HfZr2C3 [P-3m1] / LDA / average volume per atom 12.3 Å³ per atom
Hf4N3 [R3m, No. 160], beryllium at an interstitial site (Be(i)) / r²SCAN / interstitial beryllium binding energy -0.82 eV / ΔV on adding one Be atom 8.8 Å³ / change in the cell's net magnetic moment due to a single beryllium interstitial -2.64 μB